At the GGA-PBEsol level, the hafnium titanium oxide HfTiO4 (space group P2_12_12_1) shows a crystal density of 6.826 g/cm³, an average distance from each atom to its closest neighbor of 1.952 angstrom, a cell length a of 5.329 angstrom, a b lattice parameter of 5.599 angstrom, a c of 9.471 angstrom and a mean bond length between the Hf site and its 6 nearest neighbours of 2.068 angstrom. As measured, HfTiO4 (Pbcn) has a density of 7.21 g/cm³.
According to r²SCAN, Ba2CaSe2F2 (space group P-4m2) has a crystal density of 4.496 g/cm³, an average distance from each atom to its closest neighbor of 2.734 angstrom, a cell length a of 4.289 angstrom, a c of 10.25 angstrom and a mean bond length between the Ca site and its 4 nearest neighbours of 2.862 angstrom.
At the r²SCAN level, the iron tin germanide Fe10SnGe (space group C2/m) shows a crystal density of 8.241 g/cm³, an average distance from each atom to its closest neighbor of 2.476 angstrom, a cell length a of 8.314 angstrom, a b lattice parameter of 8.379 angstrom, a c of 4.805 angstrom and a ∠(a, c) of the conventional cell of 115.5 °.
According to GGA-PBEsol, the Y-Zn-Sn compound YZn2Sn2 (space group P4/nmm) has a crystal density of 6.904 g/cm³, an average distance from each atom to its closest neighbor of 2.754 angstrom, a cell length a of 4.406 angstrom, a c of 11.33 angstrom and an average first-shell bond length around the Zn site of 2.687 angstrom.